r2SCAN predicts that a Ga atom (bonded to 4 O; 2.96 Å from the defect) at interstitial H (charge -1; as H on metal; nearest metals Ga at 1.6 Å, Ga at 1.9 Å, Ga at 2.9 Å, Ga at 3.0 Å and Ga at 3.4 Å) in amorphous Ga2O3 (remark: such values missed their lab check; a learned potential made the glass; usually not the lowest form at this charge; includes a lasting rearrangement of the glass) has a ⁷¹Ga QCC (C_Q) of -20.5 MHz and a η (EFG) of 0.48.
HSE06 on r2SCAN geometries predicts that a Ga atom (bonded to 5 O at 1.85 to 2.06 Å) in amorphous Ga-Zn oxide (Ga:Zn = 5:1) (defect-free, quenched sample 3) (remark: such values missed their lab check; a learned potential made the glass; the sign means little, as η is near 1) has a ⁷¹Ga QCC (C_Q) of -13.8 MHz.
r2SCAN predicts that a Ga atom (bonded to 4 O; 2.38 Å from the defect) at interstitial H (charge -1; as a hydroxyl; nearest metals Ga at 2.4 Å, Ga at 2.5 Å, Ga at 2.8 Å, In at 2.9 Å and In at 3.2 Å) in amorphous ternary oxide containing indium and gallium in a mole ratio of 1 to 2 (remark: such values missed their lab check; a learned potential made the glass; metals trap two of the electrons, and in HSE06 such forms are almost never as stable as charge +1; includes a lasting rearrangement of the glass) has a ⁷¹Ga QCC (C_Q) of 13.8 MHz and a η (EFG) of 0.74.
LAK on r2SCAN geometries gives a Ga atom (neighbours O at 1.84, 1.85, 1.87 and 1.89 Å; nearest metal Ga at 3.17 Å; 3.3 Å from the defect) at interstitial H (charge +1; as a hydroxyl; nearest metals Ga at 2.4 Å, Ga at 2.5 Å, Ga at 2.6 Å, Ga at 2.8 Å and Ga at 3.1 Å) in amorphous ternary oxide containing indium and gallium in a mole ratio of 1 to 5 (remark: such values missed their lab check; a learned potential made the glass; includes a lasting rearrangement of the glass) a ⁷¹Ga QCC (C_Q) of 3.4 MHz and a η (EFG) of 0.77.
r2SCAN gives a Ga atom (bonded to 4 O; to 5 O without the defect; 2.16 Å from the defect) at an O vacancy (charge 0; the missing O was bonded to 3 Ga; nearest metals Ga at 1.4 Å, Ga at 2.2 Å, Ga at 2.8 Å, Zn at 3.3 Å and Ga at 3.3 Å) in amorphous ternary oxide containing gallium and zinc in a mole ratio of 2 to 1 (remark: such values missed their lab check; a learned potential made the glass) a ⁷¹Ga QCC (C_Q) of 9.2 MHz and a η (EFG) of 0.78.